AlN (wurtzite), Sc content 33.3% of cation sites, (0001) film, -3% epitaxial strain, one Al32Sc16N48 SQS supercell; LDA (remark: not checked against measurements); low-frequency dielectric constant for E ⊥ c, clamped cell: 9.59; static dielectric tensor component ε_33 at fixed strain: 11.69
AlN (wurtzite), Gd content 16.7% of cation sites, (0001) film, -3% epitaxial strain, one Al40Gd8N48 SQS supercell; GGA-PBEsol (remark: not checked against measurements); low-frequency dielectric constant for E ⊥ c, clamped cell: 9.77; static dielectric tensor component ε_33 at fixed strain: 11.41
wz-Al0.67Sc0.33N:Zn,Ti with 2.08% Zn and 2.08% Ti as percentages of all cation sites, fully relaxed, single Al30Sc16TiZnN48 SQS; HSE06; low-frequency dielectric constant for E ⊥ c, clamped cell: 9.44; static dielectric tensor component ε_33 at fixed strain: 13.48
GaN (wurtzite), Dy content 33.3% of cation sites, fully relaxed, single Ga32Dy16N48 SQS; r²SCAN (remark: not checked against measurements); low-frequency dielectric constant for E ⊥ c, clamped cell: 11.50; static dielectric tensor component ε_33 at fixed strain: 14.53
wz-GaN:Mg,Ti with 8.33% Mg and 8.33% Ti as percentages of all cation sites, (0001) film, 0% epitaxial strain, one Ga40Mg4Ti4N48 SQS supercell; r²SCAN (remark: not checked against measurements); low-frequency dielectric constant for E ⊥ c, clamped cell: 10.28; static dielectric tensor component ε_33 at fixed strain: 11.97
wz-AlN:Be,Sn with 16.7% Be and 16.7% Sn as percentages of all cation sites, fully relaxed, single Al32Be8Sn8N48 SQS; r²SCAN; low-frequency dielectric constant for E ⊥ c, clamped cell: 9.47; static dielectric tensor component ε_33 at fixed strain: 11.11
wurtzite GaN with Sc on 50% of the cation sites, (0001) film at -3% biaxial strain, one quasi-random Ga24Sc24N48 cell; LDA (remark: not checked against measurements); low-frequency dielectric constant for E ⊥ c, clamped cell: 11.10; static dielectric tensor component ε_33 at fixed strain: 13.35
wurtzite Al0.67Sc0.33N with Si on 8.33% of the cation sites and C on 8.33% of the anion sites, fully relaxed, single Al28Sc16Si4C4N44 SQS; LDA; low-frequency dielectric constant for E ⊥ c, clamped cell: 10.38; static dielectric tensor component ε_33 at fixed strain: 15.61